DFT results

When a surface Hf atom (bonded to 6 O and H, and to C of the adsorbate; 1.8 Å below the adsorbate-free surface's top heavy atom) beside intact adsorbed AlHMe2 on hydroxylated monoclinic HfO2(-111), with 2.3 terminal OH and 2.3 bridging OH per nm² (coverage 0.76 per nm²) is calculated with PBEsol ΔSCF on r2SCAN+rVV10 geometries (remark: its lab check passed, but had no case like this; its calibration, in a metal, may not carry over; a bond of the surface opens; less sure for a transition metal in a compound), the Hf 4f7/2 BE (vs. E_vac of the adsorbate-free surface, one-point calibration to experiment) is 21.05 eV.